First-principles data

| Formula | Space group | Case | Method | a$_{iso}$(¹⁴N) [MHz] | Nitrogen-14 anisotropic hyperfine parameter (A∥ − a)/2 [MHz] | C$_{Q}$(¹⁴N) [MHz] | Spin-up minus spin-down electron count in the atom's Voronoi cell [electrons] |
|---|---|---|---|---|---|---|---|
| wurtzite AlN | P63mc | Sr on Al's site, charge 0, spin 1/2, about Cs symmetry, nucleus: N with 4 Al at 1.85 to 1.90 Å, 2.73 Å from the atom with the most spin, mean of 2 alike | DD-PBE0 on HSE06 geometries | 4.05 | 3.11 | -0.14 | 0.053 |